{"formula": "Rb2P2S6", "sg": "#71", "case": "n-type carriers", "xc": "r²SCAN+SOC", "300 K Seebeck coefficient when doped to 1e+18 carriers per cubic centimeter [μV K⁻¹]": -585, "300 K Seebeck coefficient when doped to 1e+19 carriers per cubic centimeter [μV K⁻¹]": -388, "300 K Seebeck coefficient when doped to 1e+20 carriers per cubic centimeter [μV K⁻¹]": -201, "300 K Seebeck coefficient when doped to 1e+21 carriers per cubic centimeter [μV K⁻¹]": -52}
{"formula": "MgS2O6F2", "sg": "#147", "case": "mobile holes (h⁺)", "xc": "r²SCAN+SOC", "remark": "The holes are so heavy that they may hop rather than move in bands, which the calculation assumes", "300 K Seebeck coefficient when doped to 1e+18 carriers per cubic centimeter [μV K⁻¹]": 890, "300 K Seebeck coefficient when doped to 1e+19 carriers per cubic centimeter [μV K⁻¹]": 692, "300 K Seebeck coefficient when doped to 1e+20 carriers per cubic centimeter [μV K⁻¹]": 493, "300 K Seebeck coefficient when doped to 1e+21 carriers per cubic centimeter [μV K⁻¹]": 294}
{"formula": "YAgW2O8", "sg": "#12", "case": "mobile holes (h⁺)", "xc": "HSE06+SOC", "300 K Seebeck coefficient when doped to 1e+18 carriers per cubic centimeter [μV K⁻¹]": 680, "300 K Seebeck coefficient when doped to 1e+19 carriers per cubic centimeter [μV K⁻¹]": 481, "300 K Seebeck coefficient when doped to 1e+20 carriers per cubic centimeter [μV K⁻¹]": 284, "300 K Seebeck coefficient when doped to 1e+21 carriers per cubic centimeter [μV K⁻¹]": 94}
{"formula": "In2Te3", "sg": "#44", "case": "n-type carriers", "xc": "r²SCAN+SOC", "remark": "The undoped crystal's own electrons and holes change the coefficient by 10 μV/K or more up to 10¹⁹ per cm³ at 900 K, and the second set's often at heavier doping and lower temperature too. Those values hang on the gap, and on giving electrons and holes the same relaxation time. r2SCAN usually makes a gap too narrow. HSE06 gives these bands a gap of 0.86 eV", "300 K Seebeck coefficient when doped to 1e+18 carriers per cubic centimeter [μV K⁻¹]": -223, "300 K Seebeck coefficient when doped to 1e+19 carriers per cubic centimeter [μV K⁻¹]": -96, "300 K Seebeck coefficient when doped to 1e+20 carriers per cubic centimeter [μV K⁻¹]": -98, "300 K Seebeck coefficient when doped to 1e+21 carriers per cubic centimeter [μV K⁻¹]": -43}
{"formula": "MgCd7Te8", "sg": "F-43m", "case": "holes", "xc": "r²SCAN+SOC", "300 K Seebeck coefficient when doped to 1e+18 carriers per cubic centimeter [μV K⁻¹]": 479, "300 K Seebeck coefficient when doped to 1e+19 carriers per cubic centimeter [μV K⁻¹]": 284, "300 K Seebeck coefficient when doped to 1e+20 carriers per cubic centimeter [μV K⁻¹]": 115, "300 K Seebeck coefficient when doped to 1e+21 carriers per cubic centimeter [μV K⁻¹]": 31}
{"formula": "Hf2Pd2InBi", "sg": "#122", "case": "n-type carriers", "xc": "HSE06+SOC", "300 K Seebeck coefficient when doped to 1e+18 carriers per cubic centimeter [μV K⁻¹]": -505, "300 K Seebeck coefficient when doped to 1e+19 carriers per cubic centimeter [μV K⁻¹]": -313, "300 K Seebeck coefficient when doped to 1e+20 carriers per cubic centimeter [μV K⁻¹]": -147, "300 K Seebeck coefficient when doped to 1e+21 carriers per cubic centimeter [μV K⁻¹]": -36}
{"formula": "tetragonal BaZn2As2", "case": "n-type carriers", "xc": "r²SCAN+SOC", "remark": "The undoped crystal's own electrons and holes change the coefficient by 10 μV/K or more up to 10¹⁹ per cm³ at 300 K, up to 10¹⁹ at 600 K and up to 10²⁰ at 900 K, and the second set's often at heavier doping and lower temperature too. Those values hang on the overlap, and on giving electrons and holes the same relaxation time. r2SCAN can close a real gap. HSE06 gives these bands a gap of 0.27 eV", "300 K Seebeck coefficient when doped to 1e+18 carriers per cubic centimeter [μV K⁻¹]": -28, "300 K Seebeck coefficient when doped to 1e+19 carriers per cubic centimeter [μV K⁻¹]": -100, "300 K Seebeck coefficient when doped to 1e+20 carriers per cubic centimeter [μV K⁻¹]": -47}
{"formula": "SbS2", "sg": "C2/m", "case": "electrons", "xc": "r²SCAN+SOC", "remark": "The undoped crystal's own electrons and holes change the coefficient by 10 μV/K or more up to 10¹⁸ per cm³ at 900 K, and the second set's often at heavier doping and lower temperature too. Those values hang on the gap, and on giving electrons and holes the same relaxation time. r2SCAN usually makes a gap too narrow. HSE06 gives these bands a gap of 1.34 eV", "300 K Seebeck coefficient when doped to 1e+18 carriers per cubic centimeter [μV K⁻¹]": -468, "300 K Seebeck coefficient when doped to 1e+19 carriers per cubic centimeter [μV K⁻¹]": -280, "300 K Seebeck coefficient when doped to 1e+20 carriers per cubic centimeter [μV K⁻¹]": -135, "300 K Seebeck coefficient when doped to 1e+21 carriers per cubic centimeter [μV K⁻¹]": -43}
{"formula": "YScTeO6", "sg": "P-31c", "case": "holes", "xc": "HSE06+SOC", "remark": "The holes are so heavy that they may hop rather than move in bands, which the calculation assumes", "300 K Seebeck coefficient when doped to 1e+18 carriers per cubic centimeter [μV K⁻¹]": 804, "300 K Seebeck coefficient when doped to 1e+19 carriers per cubic centimeter [μV K⁻¹]": 606, "300 K Seebeck coefficient when doped to 1e+20 carriers per cubic centimeter [μV K⁻¹]": 408, "300 K Seebeck coefficient when doped to 1e+21 carriers per cubic centimeter [μV K⁻¹]": 218}
{"formula": "MgInAlS4", "sg": "#82", "case": "mobile holes (h⁺)", "xc": "r²SCAN+SOC", "300 K Seebeck coefficient when doped to 1e+18 carriers per cubic centimeter [μV K⁻¹]": 732, "300 K Seebeck coefficient when doped to 1e+19 carriers per cubic centimeter [μV K⁻¹]": 534, "300 K Seebeck coefficient when doped to 1e+20 carriers per cubic centimeter [μV K⁻¹]": 338, "300 K Seebeck coefficient when doped to 1e+21 carriers per cubic centimeter [μV K⁻¹]": 156}
{"formula": "CuIn3P2Te2", "sg": "#115", "case": "mobile holes (h⁺)", "xc": "r²SCAN+SOC", "remark": "The undoped crystal's own electrons and holes change the coefficient by 10 μV/K or more up to 10¹⁹ per cm³ at 600 K and up to 10¹⁹ at 900 K, and the second set's often at heavier doping and lower temperature too. Those values, of which some even have their sign reversed, hang on the gap, and on giving electrons and holes the same relaxation time. r2SCAN usually makes a gap too narrow. HSE06 gives these bands a gap of 0.66 eV", "300 K Seebeck coefficient when doped to 1e+18 carriers per cubic centimeter [μV K⁻¹]": 366, "300 K Seebeck coefficient when doped to 1e+19 carriers per cubic centimeter [μV K⁻¹]": 208, "300 K Seebeck coefficient when doped to 1e+20 carriers per cubic centimeter [μV K⁻¹]": 118, "300 K Seebeck coefficient when doped to 1e+21 carriers per cubic centimeter [μV K⁻¹]": 51}
{"formula": "Li2B6O9F2", "sg": "Cc", "case": "electrons", "xc": "HSE06+SOC", "300 K Seebeck coefficient when doped to 1e+18 carriers per cubic centimeter [μV K⁻¹]": -440, "300 K Seebeck coefficient when doped to 1e+19 carriers per cubic centimeter [μV K⁻¹]": -246, "300 K Seebeck coefficient when doped to 1e+20 carriers per cubic centimeter [μV K⁻¹]": -87, "300 K Seebeck coefficient when doped to 1e+21 carriers per cubic centimeter [μV K⁻¹]": -6}
{"formula": "Ho2O2S", "sg": "#164", "case": "mobile holes (h⁺)", "xc": "hybrid DFT (HSE06)", "300 K Seebeck coefficient when doped to 1e+18 carriers per cubic centimeter [μV K⁻¹]": 616, "300 K Seebeck coefficient when doped to 1e+19 carriers per cubic centimeter [μV K⁻¹]": 418, "300 K Seebeck coefficient when doped to 1e+20 carriers per cubic centimeter [μV K⁻¹]": 224, "300 K Seebeck coefficient when doped to 1e+21 carriers per cubic centimeter [μV K⁻¹]": 58}
{"formula": "CaGeF6", "sg": "#148", "case": "n-type carriers", "xc": "HSE06+SOC", "300 K Seebeck coefficient when doped to 1e+18 carriers per cubic centimeter [μV K⁻¹]": -438, "300 K Seebeck coefficient when doped to 1e+19 carriers per cubic centimeter [μV K⁻¹]": -245, "300 K Seebeck coefficient when doped to 1e+20 carriers per cubic centimeter [μV K⁻¹]": -87, "300 K Seebeck coefficient when doped to 1e+21 carriers per cubic centimeter [μV K⁻¹]": -20}
{"formula": "GaAlP2", "sg": "#160", "case": "n-type carriers", "xc": "HSE06+SOC", "300 K Seebeck coefficient when doped to 1e+18 carriers per cubic centimeter [μV K⁻¹]": -499, "300 K Seebeck coefficient when doped to 1e+19 carriers per cubic centimeter [μV K⁻¹]": -302, "300 K Seebeck coefficient when doped to 1e+20 carriers per cubic centimeter [μV K⁻¹]": -121, "300 K Seebeck coefficient when doped to 1e+21 carriers per cubic centimeter [μV K⁻¹]": -38}
{"formula": "Cu2InAlSe4", "sg": "#121", "case": "mobile holes (h⁺)", "xc": "HSE06+SOC", "300 K Seebeck coefficient when doped to 1e+18 carriers per cubic centimeter [μV K⁻¹]": 511, "300 K Seebeck coefficient when doped to 1e+19 carriers per cubic centimeter [μV K⁻¹]": 320, "300 K Seebeck coefficient when doped to 1e+20 carriers per cubic centimeter [μV K⁻¹]": 155, "300 K Seebeck coefficient when doped to 1e+21 carriers per cubic centimeter [μV K⁻¹]": 61}
{"formula": "AgAlP2S6", "sg": "#5", "case": "n-type carriers", "xc": "r²SCAN+SOC", "300 K Seebeck coefficient when doped to 1e+18 carriers per cubic centimeter [μV K⁻¹]": -394, "300 K Seebeck coefficient when doped to 1e+19 carriers per cubic centimeter [μV K⁻¹]": -205, "300 K Seebeck coefficient when doped to 1e+20 carriers per cubic centimeter [μV K⁻¹]": -67, "300 K Seebeck coefficient when doped to 1e+21 carriers per cubic centimeter [μV K⁻¹]": -75}
{"formula": "Ba4Bi2O", "sg": "I4mm", "case": "electrons", "xc": "HSE06+SOC", "300 K Seebeck coefficient when doped to 1e+18 carriers per cubic centimeter [μV K⁻¹]": -308, "300 K Seebeck coefficient when doped to 1e+19 carriers per cubic centimeter [μV K⁻¹]": -132, "300 K Seebeck coefficient when doped to 1e+20 carriers per cubic centimeter [μV K⁻¹]": -50}
{"formula": "Hf2FePdSb2", "sg": "#122", "case": "n-type carriers", "xc": "r²SCAN+SOC", "remark": "The undoped crystal's own electrons and holes change the coefficient by 10 μV/K or more up to 10¹⁹ per cm³ at 900 K, and the second set's often at heavier doping and lower temperature too. Those values hang on the gap, and on giving electrons and holes the same relaxation time. HSE06 gives these bands a gap of 1.20 eV", "300 K Seebeck coefficient when doped to 1e+18 carriers per cubic centimeter [μV K⁻¹]": -552, "300 K Seebeck coefficient when doped to 1e+19 carriers per cubic centimeter [μV K⁻¹]": -356, "300 K Seebeck coefficient when doped to 1e+20 carriers per cubic centimeter [μV K⁻¹]": -174, "300 K Seebeck coefficient when doped to 1e+21 carriers per cubic centimeter [μV K⁻¹]": -65}
{"formula": "Ge7Si9", "sg": "#6", "case": "mobile holes (h⁺)", "xc": "r²SCAN+SOC", "remark": "The undoped crystal's own electrons and holes change the coefficient by 10 μV/K or more up to 10¹⁸ per cm³ at 600 K and up to 10¹⁹ at 900 K, and the second set's often at heavier doping and lower temperature too. Those values hang on the gap, and on giving electrons and holes the same relaxation time. r2SCAN usually makes a gap too narrow. HSE06 gives these bands a gap of 0.95 eV", "300 K Seebeck coefficient when doped to 1e+18 carriers per cubic centimeter [μV K⁻¹]": 419, "300 K Seebeck coefficient when doped to 1e+19 carriers per cubic centimeter [μV K⁻¹]": 238, "300 K Seebeck coefficient when doped to 1e+20 carriers per cubic centimeter [μV K⁻¹]": 99, "300 K Seebeck coefficient when doped to 1e+21 carriers per cubic centimeter [μV K⁻¹]": 29}
{"formula": "CdZn2S3", "sg": "#9", "case": "n-type carriers", "xc": "HSE06+SOC", "300 K Seebeck coefficient when doped to 1e+18 carriers per cubic centimeter [μV K⁻¹]": -284, "300 K Seebeck coefficient when doped to 1e+19 carriers per cubic centimeter [μV K⁻¹]": -114, "300 K Seebeck coefficient when doped to 1e+20 carriers per cubic centimeter [μV K⁻¹]": -30}
{"formula": "ZrCoP", "sg": "#62", "case": "n-type carriers", "xc": "HSE06+SOC", "300 K Seebeck coefficient when doped to 1e+18 carriers per cubic centimeter [μV K⁻¹]": -19, "300 K Seebeck coefficient when doped to 1e+19 carriers per cubic centimeter [μV K⁻¹]": -20, "300 K Seebeck coefficient when doped to 1e+20 carriers per cubic centimeter [μV K⁻¹]": -26, "300 K Seebeck coefficient when doped to 1e+21 carriers per cubic centimeter [μV K⁻¹]": -26}
{"formula": "MgZnS2", "sg": "#115", "case": "mobile holes (h⁺)", "xc": "r²SCAN+SOC", "300 K Seebeck coefficient when doped to 1e+18 carriers per cubic centimeter [μV K⁻¹]": 634, "300 K Seebeck coefficient when doped to 1e+19 carriers per cubic centimeter [μV K⁻¹]": 437, "300 K Seebeck coefficient when doped to 1e+20 carriers per cubic centimeter [μV K⁻¹]": 249, "300 K Seebeck coefficient when doped to 1e+21 carriers per cubic centimeter [μV K⁻¹]": 97}
{"formula": "SrCaGeS4", "sg": "P21/m", "case": "electrons", "xc": "HSE06+SOC", "300 K Seebeck coefficient when doped to 1e+18 carriers per cubic centimeter [μV K⁻¹]": -480, "300 K Seebeck coefficient when doped to 1e+19 carriers per cubic centimeter [μV K⁻¹]": -286, "300 K Seebeck coefficient when doped to 1e+20 carriers per cubic centimeter [μV K⁻¹]": -123, "300 K Seebeck coefficient when doped to 1e+21 carriers per cubic centimeter [μV K⁻¹]": -64}
{"formula": "Mg2PdO4", "sg": "#74", "case": "mobile holes (h⁺)", "xc": "r²SCAN+SOC", "remark": "The undoped crystal's own electrons and holes change the coefficient by 10 μV/K or more up to 10¹⁹ per cm³ at 900 K, and the second set's often at heavier doping and lower temperature too. Those values hang on the gap, and on giving electrons and holes the same relaxation time. r2SCAN usually makes a gap too narrow. HSE06 gives these bands a gap of 2.47 eV", "300 K Seebeck coefficient when doped to 1e+18 carriers per cubic centimeter [μV K⁻¹]": 614, "300 K Seebeck coefficient when doped to 1e+19 carriers per cubic centimeter [μV K⁻¹]": 417, "300 K Seebeck coefficient when doped to 1e+20 carriers per cubic centimeter [μV K⁻¹]": 227, "300 K Seebeck coefficient when doped to 1e+21 carriers per cubic centimeter [μV K⁻¹]": 91}
{"formula": "full-Heusler Ba2AuSb", "case": "n-type carriers", "xc": "HSE06+SOC", "300 K Seebeck coefficient when doped to 1e+18 carriers per cubic centimeter [μV K⁻¹]": -479, "300 K Seebeck coefficient when doped to 1e+19 carriers per cubic centimeter [μV K⁻¹]": -284, "300 K Seebeck coefficient when doped to 1e+20 carriers per cubic centimeter [μV K⁻¹]": -115, "300 K Seebeck coefficient when doped to 1e+21 carriers per cubic centimeter [μV K⁻¹]": -35}
{"formula": "Ag2SO4", "sg": "#121", "case": "mobile holes (h⁺)", "xc": "HSE06+SOC", "300 K Seebeck coefficient when doped to 1e+18 carriers per cubic centimeter [μV K⁻¹]": 503, "300 K Seebeck coefficient when doped to 1e+19 carriers per cubic centimeter [μV K⁻¹]": 307, "300 K Seebeck coefficient when doped to 1e+20 carriers per cubic centimeter [μV K⁻¹]": 130, "300 K Seebeck coefficient when doped to 1e+21 carriers per cubic centimeter [μV K⁻¹]": 34}
{"formula": "BaSr3Bi4O12", "sg": "#1", "case": "n-type carriers", "xc": "r²SCAN+SOC", "remark": "The undoped crystal's own electrons and holes change the coefficient by 10 μV/K or more up to 10¹⁸ per cm³ at 600 K and up to 10¹⁹ at 900 K, and the second set's often at heavier doping and lower temperature too. Those values hang on the gap, and on giving electrons and holes the same relaxation time. r2SCAN usually makes a gap too narrow. HSE06 gives these bands a gap of 0.96 eV", "300 K Seebeck coefficient when doped to 1e+18 carriers per cubic centimeter [μV K⁻¹]": -374, "300 K Seebeck coefficient when doped to 1e+19 carriers per cubic centimeter [μV K⁻¹]": -187, "300 K Seebeck coefficient when doped to 1e+20 carriers per cubic centimeter [μV K⁻¹]": -77, "300 K Seebeck coefficient when doped to 1e+21 carriers per cubic centimeter [μV K⁻¹]": -34}
{"formula": "KSr4(BO3)3", "sg": "#40", "case": "n-type carriers", "xc": "HSE06+SOC", "300 K Seebeck coefficient when doped to 1e+18 carriers per cubic centimeter [μV K⁻¹]": -404, "300 K Seebeck coefficient when doped to 1e+19 carriers per cubic centimeter [μV K⁻¹]": -213, "300 K Seebeck coefficient when doped to 1e+20 carriers per cubic centimeter [μV K⁻¹]": -68}
{"formula": "YAlO3", "sg": "#62", "case": "n-type carriers", "xc": "r²SCAN+SOC", "300 K Seebeck coefficient when doped to 1e+18 carriers per cubic centimeter [μV K⁻¹]": -634, "300 K Seebeck coefficient when doped to 1e+19 carriers per cubic centimeter [μV K⁻¹]": -436, "300 K Seebeck coefficient when doped to 1e+20 carriers per cubic centimeter [μV K⁻¹]": -239, "300 K Seebeck coefficient when doped to 1e+21 carriers per cubic centimeter [μV K⁻¹]": -70}
{"formula": "AuInO2", "sg": "#166", "case": "mobile holes (h⁺)", "xc": "HSE06+SOC", "300 K Seebeck coefficient when doped to 1e+18 carriers per cubic centimeter [μV K⁻¹]": 653, "300 K Seebeck coefficient when doped to 1e+19 carriers per cubic centimeter [μV K⁻¹]": 456, "300 K Seebeck coefficient when doped to 1e+20 carriers per cubic centimeter [μV K⁻¹]": 265, "300 K Seebeck coefficient when doped to 1e+21 carriers per cubic centimeter [μV K⁻¹]": 118}
{"formula": "Bi2Se2S", "sg": "#71", "case": "n-type carriers", "xc": "HSE06+SOC", "300 K Seebeck coefficient when doped to 1e+18 carriers per cubic centimeter [μV K⁻¹]": -215, "300 K Seebeck coefficient when doped to 1e+19 carriers per cubic centimeter [μV K⁻¹]": -108, "300 K Seebeck coefficient when doped to 1e+20 carriers per cubic centimeter [μV K⁻¹]": -60}